Calculated properties

r²SCAN gives Pd4Au2Ag in P1 a unit cell dimension a of 4.896 Å, a b lattice parameter of 6.321 Å and a c-axis length of 7.464 Å. r²SCAN predicts that C substituting for O (4-fold site) in BaNb4O6 in Cmmm (1 in 18) has a unit cell dimension a of 5.946 Å, a b lattice parameter of 5.942 Å, a c-axis length of 8.208 Å, a mean distance between the dopant and its 4 nearest neighbours of 2.074 Å and a relative change in volume per atom of 0.426 %. rVV10 gives CaTlTeI in No. 160 a harmonic mean of the directional hole effective masses of 0.447 m₀, a modulus of rigidity (Hill average) of 10.51 GPa, a Young's modulus (Voigt–Reuss–Hill average) of 27.30 GPa, a stiffness matrix element C11 of 35.84 GPa and a stiffness matrix element C12 of 15.89 GPa. HSE06 predicts that Ge on the Al site (GeAl) (9-fold site) in La3NiAl5 in No. 157 (1/15 substitution) (remark: doubtful: it includes the strain energy of another functional's geometry) has an energy of substitution of -1.00 eV.